Simulation summary

Ag2 Al1 Ti1, film, in (110) orientation,, roughly 8 Å in thickness, outermost Ti sites occupied by Ta by r2SCAN => density of states within about 0.2 eV of the Fermi energy 0.717 states/eV per atom
Co1 Ga1 Ge1 in Pnma, No. 62, Fe on the Co site (Fe(Co)), 1 out of 8 by PBEsol => density of states within about 0.4 eV of the Fermi energy 0.590 states/eV per atom
U2N2ICl in P4mm by optPBE-vdW => largest single-site spin moment (m_max) 1.980 μ_B
Hf1 O4 Zr1 in I41md, No. 109, neutral Hf vacancy (V(Hf)), supercell of 48 atoms by vdW-DF-C09 => net magnetic moment of the simulation cell (spin only) 4 μ_B, largest single-site spin moment (m_max) 0.695 μ_B
Al2 Ir3 Mn1 in P-3m1, No. 164, Ga on the Al site (Ga(Al)), 1 out of 12 by r2SCAN => density of states within about 0.4 eV of the Fermi energy 0.307 states/eV per atom, spin polarization near the Fermi level 58.19 %, net magnetic moment of the simulation cell (spin only) 25.17 μ_B, largest single-site spin moment (m_max) 3.808 μ_B
Al8 Ni7 Si1 in Cmmm, No. 65, middle impurity pair by PBEsol => density of states within about 0.4 eV of the Fermi energy 0.336 states/eV per atom, pair interaction energy (negative = attractive) 0.301 eV
O1 Sc4 Y1 in Cmcm, No. 63, In on the Y site (In(Y)), 1 out of 4 by BEEF-vdW => substitution energy -0.9 eV
O1 Pd1 Sc3(110) surface in Cmcm, No. 63, 12.7 Å thin film by r2SCAN => surface energy per unit area 1.4 J/m²
Ca4AuAgN2 in Amm2, (010) surface, 5.3 Å film by r²SCAN+D3(BJ)-ATM => electron work function 3.0 eV
Pb5 S3 Se1 Te1 in Imm2, No. 44, neutral Pb vacancy (V(Pb)) (site 1 of 5), 30-atom supercell, referenced to the pure elements by PBEsol => ΔEf 1.9 eV
Al2 Ga5 In1 N2 P6 in Cm, No. 8 by r2SCAN => volumetric mass density 4.060 g/cc, average distance from each atom to its closest neighbor 2.220 Å, length of lattice vector a 24.65 Å, b 3.738 Å, c-axis length 6.517 Å, β (conventional cell) 95.15 degrees
1T-SnSe2, Co on the Sn site (Co(Sn)), 1 out of 9 by r²SCAN+rVV10 (remark: doubtful: the moment doesn't fit the electron count, so bands are partly filled on this k-mesh) => net magnetic moment of the simulation cell (spin only) 0.750 μ_B, largest single-site spin moment (m_max) 0.097 μ_B